First-principles data

We ran HSE06 on tetragonal Al<sub>6</sub>Ga<sub>2</sub>Ru<sub>7</sub>Li<sub>2</sub>Na<sub>2</sub> (P4/nmm) and found that its calculated band gap E<sub>g</sub> is 0.00 eV.
When a substitutional N impurity at the O site (NO) in triclinic strontium metasilicate (SrSiO<sub>3</sub>) (P-1) is calculated with the study of a defect (r²SCAN, along one configuration coordinate), the defect emission linewidth (FWHM) at T = 300 K is 0.81 eV and the HR factor of the defect is 16.2.